At the GGA-PBEsol level, orthorhombic Sr2CdBi2 in Cmc21, orthorhombic (on the lattice of Sr2MgBi2) (remark: without LO-TO splitting) shows a highest zone-center phonon frequency of 142 cm⁻¹. According to HISS, monoclinic SrGe4O9 in C2, monoclinic has a calculated smallest direct gap of 6.342 eV, a shear modulus (Hill average) of 62.12 GPa, a Young's modulus (Hill average) of 161.5 GPa, a Poisson's ratio (Hill average) of 0.300, a longitudinal speed of sound in a polycrystal of 6.589 km/s and a transverse speed of sound in a polycrystal of 3.523 km/s.